Calculated properties

1. Au2Co7Sn3 (P3m1): DFT (PBEsol) atomic volume 14.1 Å³ per atom
2. TaNbCN (P31m): PET-OMAD-S (machine-learned potential) K0 286 GPa
3. CsCl-type LiMg: DFT (LDA) C44 31.15 GPa, νH 0.235, polycrystalline P-wave velocity 6.227 km s⁻¹, polycrystalline shear wave velocity 3.663 km s⁻¹, Debye temperature from elastic constants 454.0 K
4. Nb2CN (P-3m1), (0001) in-plane biaxial strain of -1%: DFT (PBE) D(E) averaged from about 0.2 eV below to about 0.2 eV above EF 0.392 states/eV per atom
5. Ti2NbCN2 (I4mm): DFT (PBEsol) D(E) averaged from about 0.2 eV below to about 0.2 eV above EF 0.312 states/eV per atom, intraband plasma frequency ωp (isotropic average) 6.858 eV, Drude plasma frequency for light polarized in the basal plane 7.846 eV, Drude plasma frequency for light polarized along c 4.239 eV, orientationally averaged ρλ figure of merit 7.928 10⁻¹⁶ Ω m², product of resistivity and electron mean free path in the ab plane 6.282 10⁻¹⁶ Ω m²
6. ZrSn2PtS8 (C2/m): DFT (r2SCAN) atomic volume 22.9 Å³ per atom
7. InAl3Sb4 (Pmm2): DFT (LDA) D(E) averaged from about 0.2 eV below to about 0.2 eV above EF 0.619 states/eV per atom
8. LaYTa2O8 (C2): DFT (PBE) harmonic mean of the directional hole effective masses 2.132 m_0